HSE06 on r2SCAN geometries predicts that an O atom (bonded to 1 In, 1 Ga and 1 Zn at 1.87 to 2.10 Å) in InGaZnO₄ in the amorphous state (quenched structure 4, no defects) (remark: such values missed their lab check; a learned potential made the glass) has a ¹⁷O QCC (C_Q) of 4.57 MHz.